First-principles data

Pt2Ge in I4/mmm, tetragonal
functional: r²SCAN
rigidity modulus: 56.7 GPa
Young's modulus of elasticity: 155 GPa
transverse contraction ratio: 0.37
D_calc: 15.4 g/cm3
bulk modulus: 195 GPa
elastic anisotropy (universal index): 1.5

C10H11FeN4O3S in P-1, triclinic
functional: r2SCAN+rVV10 shifted to the HSE06 gap
refractive index at 589 nm in a direction 34° from the a axis: 1.75
n (λ = 589 nm, E at 17° to b): 1.95
refractive index at 589 nm at 46° to the c axis: 2.27

Ga2Zn in I4/mmm, tetragonal
functional: r²SCAN
σ_abs/V for a small spherical nanoparticle in water at λ = 400–700 nm: 2.2 μm²/μm³
σ_abs/V for a small spherical nanoparticle in water at λ = 700–1350 nm: 0.65 μm²/μm³

Ti3ZnNa2O8 in R3m, rhombohedral
functional: r²SCAN
VB1–VB2 splitting: 0.00 eV

Ca5Sr2Ba2 in C2/m, monoclinic
functional: r²SCAN
total magnetic moment per atom: 0.00 μB per atom

VTi2 in P2_1/m, monoclinic
functional: r²SCAN
3d-projected electron count per Ti site in the occupied bands: 3.0
DOS-weighted average of E − E_F over occupied Ti 3d states: -1.31 eV
3d-projected electron count per V site in the occupied bands: 3.9
DOS-weighted average of E − E_F over occupied V 3d states: -1.40 eV

FeCuSe4 in P2_1/c, monoclinic
functional: r²SCAN
Cu 3d projected DOS at the Fermi level (states/eV per Cu atom): 0.36
Fe 3d projected DOS at the Fermi level (states/eV per Fe atom): 1.12
Se 4p projected DOS at the Fermi level (states/eV per Se atom): 0.32

LaRh2Al3 in Cmcm
functional: r²SCAN
interband part of Im ε(ω) at a photon energy of 3 eV: 8.7
interband part of Im ε(ω) at a photon energy of 5 eV: 7.9

Au2RbCs3P2 in Pm, monoclinic
functional: r2SCAN+rVV10
computed smallest valence-to-conduction band separation at the same k-point: 1.01 eV
computed fundamental gap including spin–orbit effects: 0.81 eV

ZrAuAl2 in P4/mmm
functional: r²SCAN
bulk modulus K: 128 GPa

MoW2Ta8 in C2/m, monoclinic
functional: r²SCAN
remark: metallic, and in good metals electrons carry most of the heat
bulk-to-shear modulus ratio: 2.86
longitudinal elastic wave velocity (v_l): 4.45 km/s
v_t: 2.17 km/s
average elastic wave velocity v_m: 2.44 km/s
Debye temperature: 281 K
minimum lattice thermal conductivity: 0.73 W m⁻¹ K⁻¹

Bi2Sc3 in P4/m, tetragonal
functional: r2SCAN+rVV10
magnetization: 0.14 T
spin polarization ratio at the Fermi level: 38 %